According to r²SCAN, Zr3Fe5Al [P63/mmc] has a crystal density of 7.05 g/cm3, a decomposition energy (negative if stable) of 5 meV atom⁻¹, a cohesive energy of 5.16 eV per atom and a D(E$_F$) of 0.71 per eV per atom.
According to r²SCAN, rhombohedral P1 S4 Zr3 [R-3m] has a crystal density of 3.98 g/cm3, a decomposition energy (negative if stable) of 19 meV atom⁻¹, a cohesive energy of 5.75 eV per atom and a D(E$_F$) of 0.22 per eV per atom.
According to r²SCAN, orthorhombic Al1 N4 Sc1 Sr3 [Pnna] has a crystal density of 4.27 g/cm3 and a cohesive energy of 4.76 eV per atom.
According to r²SCAN, WFeAl2Si2 [Pmma] has a crystal density of 7.37 g/cm3, a decomposition energy (negative if stable) of 85 meV atom⁻¹ and a cohesive energy of 5.06 eV per atom.